We ran DD-RSH-CAM on B on Te's site in Bi3SbTe6 in R-3m (an ordered alloy, on the 3a site with 6 Bi neighbours at a mean 3.26 Å) and found that its B–Te nearest-neighbour bond length for charge +5 is 2.28 Å, its B off-site displacement, q = +5 is 5.04 Å, its B–Te nearest-neighbour bond length for charge +1 is 2.30 Å, its B off-site displacement, q = +1 is 5.11 Å, its B–Bi nearest-neighbour bond length for charge -3 is 2.70 Å and its B off-site displacement, q = -3 is 0.00 Å.